| Compound | Space group | System | Theory | Calculated minimum vertical band gap [eV] |
|---|---|---|---|---|
| ordered Sc0.5Ga0.25Al0.25N | P4/mmm, #123 | (110) facet, film thickness 10.8 Å | HSE06 hybrid DFT | 1.532 |